r²SCAN+SOC predicts that Zr_Ti in monoclinic TiAl3 (space group C2/m) (1 in 9) has a density of states within about 0.4 eV of the Fermi level of 0.499 states/eV per atom.

DFT (r2SCAN) predicts that the (001) surface of monoclinic ScBiO4 (space group P2/c) (8.0 Å film) has an ionization energy of 7.2 eV.